Calculated properties

compound, case, method, remark, "adsorption energy for molecular (undissociated) adsorption, negative if favourable [eV]"
bare W(110) slab, "trichloro(cyclopentadienyl)hafnium adsorbed on a full inhibitor layer of butanethiol (bound by BuSH → C4H9S* + ½ H2; 6.1 per nm²), less one molecule per cell,, lateral cell area: 1.48 nm²", optB88-vdW//r²SCAN+rVV10, not checked against measurements; the reference layer relaxed to a lower form, -0.66
"TiN (100), bare", "H2 adsorbed on a full inhibitor layer of butanoic acid (bound by nPrCOOH → C4H7O2* + ½ H2; 5.6 per nm²), lateral cell area: 1.78 nm²", r²SCAN+rVV10, this method missed its lab check on layers' densities and losses, -0.04
bare Ru(0001), "RuO4 adsorbed on a full inhibitor layer of (dimethylamino)dimethyl(octyl)silane (bound by SiMe2(nOct)(NMe2) → SiC12H28N* + ½ H2; 1.9 per nm²), 1.57 nm² cell", r²SCAN+rVV10, "not checked against measurements; the adsorbed precursor is ionized, so this holds only at about one per cell; the inhibitors move aside, over an unknown barrier", -1.19
methylated amorphous SiO2 with 2.8 Si-CH3/nm² and 1.4 OH/nm² (model of SiOCH), "tris(dimethylamino)silane adsorbed on a full inhibitor layer of (dimethylamino)trimethylsilane (bound by SiMe3(NMe2) + H* → SiC3H9* + C2H7N; 0.7 per nm²), lateral cell area: 1.45 nm²", ωB97M-V//r²SCAN+rVV10, not checked against measurements; one patch of a glass that a learned potential made; the slab may have a lower form, -0.84
a-HfO2 (6.7 OH/nm²), "diethylzinc adsorbed on a full inhibitor layer of butanethiol (bound by BuSH + OH* → C4H9S* + H2O; 3.3 per nm²), less one molecule per cell,, lateral cell area: 1.19 nm²", ωB97M-V//r²SCAN+rVV10, not checked against measurements; one patch of a glass that a learned potential made, -0.81
bare Cu(111) slab, "bis(2,4-dimethylpentadienyl)ruthenium adsorbed, lateral cell area: 1.48 nm²", r²SCAN+rVV10, -, -1.17